Simulation summary

4H-silicon carbide, substitutional Cl on the C site, 4H polytype, charge +2, spin 1/2, on the hexagonal site of C, about Cs symmetry, nucleus: Si with 4 C at 1.87 to 1.90 Å, 3.15 Å from the atom with the most spin, mean of 2 alike / hybrid DFT (HSE06) (remark: the isotropic part lacks core polarization) / smallest-magnitude principal value of the ²⁹Si hyperfine tensor: -19.0 MHz / intermediate-magnitude principal value of the ²⁹Si hyperfine tensor: -19.2 MHz / largest-magnitude principal value of the ²⁹Si hyperfine tensor: -23.3 MHz
diamond cubic Si [Fd-3m], Zn on Si's site next to interstitial Fe, charge 0, spin 2, about Cs symmetry, nucleus: Si with 4 Si at 2.36 to 2.41 Å and 1 Fe at 2.75 Å, 2.75 Å from the atom with the most spin / hybrid DFT (HSE06) (remark: the isotropic part lacks core polarization) / smallest-magnitude principal value of the ²⁹Si hyperfine tensor: -5.50 MHz / intermediate-magnitude principal value of the ²⁹Si hyperfine tensor: -6.59 MHz / largest-magnitude principal value of the ²⁹Si hyperfine tensor: -9.19 MHz